c-boron nitride, interstitial Ti (Ti_i) by r²SCAN (remark: this charge state isn't settled) -> Ti–B nearest-neighbour bond length for charge +1 1.87 Å